Calculated properties

| crystal | symmetry | method | result |
|---|---|---|---|
| WVC | P-3m1 | r2SCAN meta-GGA | density of states within about 0.2 eV of the Fermi level 0.457 states/eV per atom; Drude plasma energy (mean over directions) 5.228 eV; Drude plasma energy (in the basal plane) 4.999 eV; Drude plasma energy (along c) 5.658 eV; resistivity times mean free path, ρλ (mean over directions) 9.832 10⁻¹⁶ Ω m²; resistivity times mean free path, ρλ (in the basal plane) 10.36 10⁻¹⁶ Ω m² |
| Sr2YLaIr | P4/mmm | BLYP | lowest optical phonon at the zone centre (negative if imaginary) 38.23 cm⁻¹ |